{"compound": "unsupported (001) thin film of β-phase (C2/m) Ga2O3 with a thickness of 6 cation layers", "system": "Miller-indexed on a 12.2 × 3.0 × 5.8 Å cell, 2×1 surface supercell, 2 × (O → NH) on each face per 37 Å² cell", "method": "r²SCAN+rVV10", "remark": "not checked against measurements", "surface excess stress parallel to the cell edge of length 6.08 Å (positive values indicate tension) [N/m]": 3.31, "diagonal component of the surface stress tensor perpendicular to the 6.08 Å lattice vector (tension taken as positive) [N/m]": 0.83, "absolute in-plane shear surface stress parallel to the 6.08 Å cell edge [N/m]": 0.56}